DFT results

Crystal & Space group & Case & Functional & Result \\
\hline
rhombohedral Bi2Se3 & R-3m & Mn on Bi's site & r²SCAN+rVV10 & shortest Mn–Se bond length, q = +1 2.53 Å; off-centre displacement of the Mn atom at charge +1 0.32 Å; shortest Mn–Se bond length, q = 0 2.54 Å; off-centre displacement of the Mn atom at charge 0 0.25 Å; shortest Mn–Se bond length, q = -1 2.68 Å; off-centre displacement of the Mn atom at charge -1 0.14 Å \\
MgZn$_{7}$Se$_{8}$ & F-43m & manganese interstitial defect, an ordered alloy & HSE06 hybrid DFT & shortest Mn–Se bond length, q = +2 2.49 Å; shortest Mn–Se bond length, q = +1 2.43 Å \\